DFT results

Cl in place of Ni at the Σ = 7 (321) symmetric tilt grain boundary (tilt axis [1̄11]) in CsCl-type NiAl, on a Ni site at a distance of 0.2 Å from the grain boundary plane, 1 solute atom per 0.92 nm² of boundary
functional: r2SCAN meta-GGA
remark: not checked against measurements; the solute relaxes over 1 Å off that site
E_seg relative to a substitutional site in bulk NiAl (negative if bound): -1.59 eV

single Mo dopant replacing a host atom 0.7 Å under the Ru(101̄0) surface
functional: r2SCAN+rVV10 on rescaled rev-vdW-DF2 geometries
remark: the same calculation in rev-vdW-DF2 missed its lab check on pure metals
Mo-for-Ru substitution energy vs. solid molybdenum and ruthenium: -0.48 eV
impurity segregation energy, E(this site) − E(same site type 4.6 Å deep): -0.24 eV

one Y atom on free-standing monolayer 1H-MoS2 with two S vacancies, one in each face and as close as they can be, where it lands
functional: r2SCAN+rVV10
remark: this method missed its lab check
out-of-plane distance from the center plane of the sheet: 2.29 Å

low-density non-crystalline InGaZnO₄ (mass density 4.75 g/cm³), Ga atom (neighbours O at 1.80, 1.86 and 1.88 Å; nearest metal Zn at 2.79 Å; 1.78 Å from the defect) with the most spin in its sphere at an O vacancy (charge +1; the missing O was bonded to 2 In and 1 Ga; nearest metals Ga at 1.8 Å, In at 2.3 Å, In at 2.6 Å, Zn at 2.7 Å and Ga at 3.1 Å)
functional: LAK on r2SCAN geometries
remark: not checked against measurements; a learned potential made the glass; the isotropic part lacks core polarization; this form is never the stable one in HSE06
isotropic hyperfine parameter for ⁶⁹Ga: 1811 MHz
smallest-magnitude principal component of the ⁶⁹Ga HFC tensor: 1742 MHz
gallium-69 principal hyperfine parameter A of intermediate magnitude: 1743 MHz
⁶⁹Ga hyperfine principal value (largest in magnitude): 1947 MHz

TiBr₄ adsorbed on the hydroxylated α-Al₂O₃ (0001) surface (15.3 bridging OH nm⁻²), non-dissociative adsorption, θ = 0.73 nm⁻²
functional: r2SCAN+rVV10
deformation energy of the substrate: 1.79 eV
energy cost of distorting the adsorbate from its free geometry to its adsorbed geometry: 3.91 eV
interaction energy of the deformed adsorbate and surface: -7.21 eV
change in nonlocal dispersion energy on adsorption: -0.65 eV
change in zero-point energy upon adsorption: 0.01 eV
highest normal-mode wavenumber of the adsorbate in the harmonic approximation: 299 1/cm

gas-phase abstraction Ru(Me-amd)2(CO)2 + H → Ru(CH3NC(CH2)NCH3)(Me-amd)(CO)2 + H2, Me-amd: N,N'-dimethylacetamidinate
functional: transition-state theory with Eckart tunneling on r2SCAN-D4//ωB97X-D3(BJ)
remark: not checked against measurements
log₁₀[k∞(100 °C)/(cm³ molec⁻¹ s⁻¹)]: -11.4
log₁₀[k∞(200 °C)/(cm³ molec⁻¹ s⁻¹)]: -11.3
log₁₀[k∞(300 °C)/(cm³ molec⁻¹ s⁻¹)]: -11.2
log₁₀[k∞(400 °C)/(cm³ molec⁻¹ s⁻¹)]: -11.1

hydroxylated (101) surface of α-cristobalite SiO₂, 4.9 OH nm⁻², all single silanols, reaction O-H* + Mn(EtCp)2 → O-Mn(EtCp)* + EtCpH (first ligand exchange), slab model with a 1.63 nm² lateral cell
functional: ωB97M-V//r2SCAN+rVV10
remark: not checked against measurements
product desorption energy: 1.21 eV

Ir(CH3NC(CH2)NCH3)(CO)2 adsorbed on Si-terminated IrSi(011) (axes b < a < c)
functional: r2SCAN+rVV10//rev-vdW-DF2
remark: the same calculation in rev-vdW-DF2 missed its lab check
E_f [Ir(s)/CH₄(g)/NH₃(g)/H₂O(g)/H₂(g) references]: 6.69 eV

BHOC(CH₃)(CHC(CH₃)(O))* → BOC(CH₃)(CHC(CH₃)(O))* + H* on Rh(111)
functional: rev-vdW-DF2
B–H distance in the transition state, breaking bond: 1.84 Å
abs(ν_imag) at the TS, rigid slab: 283 1/cm
Bader charge on the adsorbate in the transition state (net): -0.18 e

pristine Cu(100), reacted O3 (split into O (on Cu) and O2 (on Cu)), coverage = 0.99/nm2
functional: r2SCAN on r2SCAN+rVV10 geometries
remark: other products may be lower
surface work function in the presence of the adsorbate: 5.15 eV

bare TiN(100), reaction [C4H9S]* + W(CO)6 → [C4H9S]W(CO)5* + CO at a full inhibitor layer of butanethiol (bound by BuSH → C4H9S* + ½ H2; 5.6 per nm²), 1.78 nm² cell
functional: optB88-vdW//r2SCAN+rVV10
remark: not checked against measurements; from a constrained structure, not a true saddle; the reference layer relaxed to a lower form
apparent activation energy relative to the separated reactants: 4.83 eV

NO(ads) on surface-fluorinated monoclinic-phase HfO₂(1̄11) with 18.3 F per 100 Å², non-dissociative adsorption, θ = 0.76 nm⁻²
functional: r2SCAN+rVV10
remark: the surface is metastable, as it has a lower form
deformation energy of the substrate: 0.12 eV
energy cost of distorting the adsorbate from its free geometry to its adsorbed geometry: 0.01 eV
interaction energy of the deformed adsorbate and surface: -0.58 eV
change in nonlocal dispersion energy on adsorption: -0.17 eV
change in zero-point energy upon adsorption: 0.05 eV
highest normal-mode wavenumber of the adsorbate in the harmonic approximation: 1988 1/cm

pristine Mo(110), C atom (bonded to H and 2 C, and to 2 Mo of the surface) of intact adsorbed CoCp2, coverage = 0.89/nm2
functional: r2SCAN on r2SCAN+rVV10 geometries
remark: partly dissociated, with a bond stretched by over 18%
net Bader charge of the carbon atom in the ground state: -0.36 e
Q_Bader of C (final state, incl. core-hole charge): -1.18 e
increase in the adsorbate's Bader electron population with the core hole (an overestimate of the charge transfer): 0.83

a proton bound to O at the head-to-tail 90° domain wall on (101) in tetragonal PbTiO3, charge +1, defect at (0.5, 0.5, 0) of the non-polar parent's cell, one defect per 89 Å² of wall
functional: r2SCAN+rVV10
remark: not checked against measurements; a lower bound
barrier to domain-wall motion in the defect-free reference, same wall area: 0.043 eV

monoclinic ZrO2 (P21/c), Cu on Zr's site, charge +1, spin 1, about C1 symmetry, nucleus: Zr with 7 O at 2.07 to 2.19 Å, 4.46 Å from the atom with the most spin
functional: DD-PBE0 on HSE06 geometries
remark: not checked against measurements; a lower, rearranged state exists
CQ(⁹¹Zr): -43.7 MHz

diamond cubic Si (Fd-3m), Pd on Si's site, charge +1, spin 1/2, about C3v symmetry, nucleus: Si with 4 Si at 2.35 to 2.37 Å, 7.83 Å from the atom with the most spin, mean of 3 alike
functional: DD-PBE0 on HSE06 geometries
remark: the isotropic part lacks core polarization
isotropic ²⁹Si hyperfine parameter A_iso: -6.82 MHz
anisotropic ²⁹Si hyperfine constant b (A∥ = a + 2b): -1.68 MHz